Simulation summary

At the DFT-PBE level, LiAlS2 (space group No. 156) shows a N(E) within ~0.4 eV of EF of 0.281 states/eV per atom.
According to PBE+D3(BJ), TiMo2PtS8 (space group No. 156) (biaxial ε∥ = +1%, (0001) plane) has a N(E) within ~0.4 eV of EF of 0.323 states/eV per atom, a strain energy of 2.134 meV atom⁻¹ and a mean biaxial stress (tension positive) of 1.946 GPa.
According to PBE+D3(BJ), NbSeTe (space group No. 187) (30% unlike-species pairs, P-6m2 ordering) (remark: doubtful) has a N(E) within ~0.4 eV of EF of 0.821 states/eV per atom.
According to LAK, Au4In7Sb (space group No. 38) (P = 2 GPa) has a N(E) within ~0.4 eV of EF of 0.319 states/eV per atom.